First-principles data

Q: What does r²SCAN give for a substitutional oxygen impurity at the nitrogen site (site 1 of 2) in N3Zr4 [P-1, No. 2] (1 of 12 replaced)?
A: The DOS near EF (about ±0.4 eV) is 0.383 states/eV per atom.